First-principles data

When the Mg_Si defect in 3C-silicon carbide (3C polytype, charge 0, spin 1, about C3v symmetry, nucleus: Si with 4 C at 1.89 Å, 3.43 Å from the atom with the most spin, mean of 3 alike) is calculated with PBEsol on HSE06 geometries, the Voronoi spin population of the atom is 0.000 electrons.
When the Sc_Hf–Mg_Hf center in m-hafnia (charge 0, spin 1/2, about C1 symmetry, nucleus: Hf with 7 O at 2.03 to 2.30 Å, 2.3 Å from the atom with the most spin) is calculated with DD-PBE0 on HSE06 geometries, the Voronoi spin population of the atom is -0.001 electrons.
When the C_Si–Bi_Si center in diamond cubic silicon (charge 0, spin 1/2, about C3v symmetry, nucleus: Si with 4 Si at 2.35 to 2.36 Å, 5.6 Å from the atom with the most spin, mean of 3 alike) is calculated with PBEsol on HSE06 geometries, the Voronoi spin population of the atom is 0.009 electrons.
We ran PBEsol on HSE06 geometries on the F_O–F_O center in HZO (HfZrO4) in Pc (polar orthorhombic phase, Hf and Zr in alternate (001) planes, charge +1, spin 1/2, on the O site with 1 Hf and 2 Zr at a mean 2.11 Å and the O site with 2 Hf and 1 Zr at a mean 2.11 Å, about C1 symmetry, nucleus: Zr with 7 O at 2.03 to 2.30 Å, 3.47 Å from the atom with the most spin) (remark: this charge is never the stable one) and found that its Voronoi spin population of the atom is 0.010 electrons.